formula & space group & theory & E$_{form}$ [eV per atom] \\
\hline
tetragonal (NH$_4$)$_2$MnCl$_4$·2H$_2$O & #121 & r2SCAN+U+rVV10 & -0.9 \\